Computed values

Calculations on YIrGa in Pnma with DFT-PBE yield a rigidity modulus of 33.2 GPa and a Young's modulus of 91 GPa.
Calculations on BZO (BaZrO₃) in P6₃/mmc with DFT-r2SCAN yield a total magnetic moment per atom of 0.0 μB/atom.